crystal; system; functional; remark; result
gas-phase reaction In(triaz)3 → In(triaz)2 + triaz; triaz: 1,3-diisopropyltriazenido; a collision-limit estimate on ωB97M(2)//PBE0-D3(BJ); not checked against measurements; "common logarithm of an upper bound on the high-pressure-limit rate constant in s⁻¹ at 200 °C -14.9; common logarithm of an upper bound on the high-pressure-limit rate constant in s⁻¹ at 300 °C -8.2; common logarithm of an upper bound on the high-pressure-limit rate constant in s⁻¹ at 400 °C -3.5"
polar o-phase (Pca21) Hf0.5Zr0.5O2 (110) film with 8 layers of metal ions and vacuum on both sides; polar axis c, Hf and Zr in alternate planes, 2×1 cell, bare; r²SCAN+rVV10; not checked against measurements; "mean bond length of surface oxygen with 2 cation neighbours 2.00 angstrom; average net atomic charge (Bader) of surface oxygen with 2 cation neighbors -1.26 e; mean bond length of surface oxygen with 3 cation neighbours 2.11 angstrom; average net atomic charge (Bader) of surface oxygen with 3 cation neighbors -1.31 e"
rearranged form of amorphous Si3N4 with NH2 and NH; one impact of a neutral 15 eV Ar atom, incident along the normal, aimed at a point 0.1 Å from the highest Si atom, on a line that passes 0.60 Å from H 0.7 Å above the top and 0.66 Å from N at the top, slab at 0 K; r²SCAN molecular dynamics; "not checked against measurements; one trajectory, not a mean; a learned potential made the glass"; number of substrate bonds left broken 0.00
a free-standing (211) film of 5 cation layers cut from antipolar orthorhombic (Pbca) ZrO2; indexed on a 10.1 × 5.3 × 5.1 Å cell, bare; r²SCAN+rVV10; not checked against measurements; "surface formation energy (mean of both faces) 1.5 J m⁻²; relative energy with the bulk monoclinic (P21/c) phase set to zero 443.0 meV per cation; ΔE_bulk of the parent phase relative to the m-phase (P21/c) 21.0 meV per cation; absolute vacuum-level difference between the two surfaces 0.00 eV"
the 180° domain wall on (21-30) in wurtzite Zn0.500Mg0.500O; an IDB* with a kink every 2½ cells, whose step moves those kinks, one random arrangement of 216 sites; r²SCAN+rVV10; -; "a (single domain) 3.247 angstrom; unit-cell parameter c in the single-domain state 5.131 angstrom"
H3PO4-induced splitting of the Si–N bond in a water-solvated silicon nitride cluster (Si(NH2)F2-NHSiH3); 3 further explicit waters, etchant at 1 mol/L, associative path; ωB97M-V/SMD//B3LYP-D4; "this method missed its lab check; the vibrations don't confirm a saddle"; electronic energy of TS1 (Si–O bond formation) relative to the isolated reactants -34.0 kJ/mol
unsupported w-AlN(10-10) film (P6_3mc, 6 cation layers); 2×1 cell, with 2 HCl taken up on each face per 31 Å² cell; r²SCAN+rVV10; not checked against measurements; "average Bader charge per cation in cation layer 1 from each surface, both sides averaged 2.42 e; average Bader charge per cation in cation layer 2 from each surface, both sides averaged 2.42 e; average Bader charge per cation in cation layer 3 from each surface, both sides averaged 2.42 e"
reactant complex of the gas-phase abstraction Pt(MeCp)(CH3)3 + Cl → Pt(MeCp)(CH2)(CH3)2 + HCl; doublet; ωB97M-V//ωB97X-D3(BJ); not checked against measurements; H_rel (298 K, separated reactants as zero) -121.6 kJ/mol